Computed values

1. VIrCo (P63/mmc), biaxial ε∥ = +1.5%, (0001) plane: DFT-r2SCAN a 4.099 Å, cell parameter along the c axis 5.180 Å, density 13.31 g/cm^3, nearest-neighbor distance averaged over all atoms 2.441 Å, min. V–1NN distance 2.367 Å, longest V–neighbour distance in the first coordination sphere 2.698 Å
2. CdZn3Se2Te2 (Pm), biaxial ε∥ = -1.2%, (010) plane: DFT-HSE06 a 7.296 Å, lattice parameter b 4.306 Å, cell parameter along the c axis 7.322 Å, density 5.531 g/cm^3, nearest-neighbor distance averaged over all atoms 2.524 Å, min. Se–1NN distance 2.443 Å
3. GePb2Te3 (P-3m1), under an applied pressure of 4 GPa: DFT-HSE06 a 4.346 Å, cell parameter along the c axis 10.80 Å, density 8.176 g/cm^3, nearest-neighbor distance averaged over all atoms 3.054 Å, min. Pb–1NN distance 3.155 Å, longest Pb–neighbour distance in the first coordination sphere 3.166 Å
4. GaAl3As4 (R3m): DFT-r2SCAN a 4.014 Å, cell parameter along the c axis 39.31 Å, density 4.090 g/cm^3, nearest-neighbor distance averaged over all atoms 2.457 Å
5. In2AlN3 (P-3m1), biaxial ε∥ = -2.4%, (0001) plane: DFT-r2SCAN a 3.075 Å, cell parameter along the c axis 7.889 Å, density 7.678 g/cm^3, nearest-neighbor distance averaged over all atoms 2.175 Å, min. In–1NN distance 2.259 Å, longest In–neighbour distance in the first coordination sphere 2.288 Å
6. LaCoGa5 (P4/mmm): DFT-r2SCAN a 4.303 Å, cell parameter along the c axis 6.987 Å, density 7.015 g/cm^3, nearest-neighbor distance averaged over all atoms 2.651 Å
7. KTaF6 (R-3): DFT-r2SCAN a 6.435 Å, cell parameter along the c axis 15.77 Å, density 2.943 g/cm^3, nearest-neighbor distance averaged over all atoms 1.999 Å, minimum Ta–neighbor distance d_min 1.907 Å
8. TlNiF6 (R-3): DFT-r2SCAN (remark: doubtful: two programs disagree under PBEsol) a 5.056 Å